Calculated properties

Q: What does r2SCAN give for ZnCdSe2O6 [P21/c] (remark: doubtful: it includes the strain energy of another functional's geometry)?
A: The ΔE_mix vs. Pnma CdSeO3 and Pnma ZnSeO3 is 1.408 meV per atom.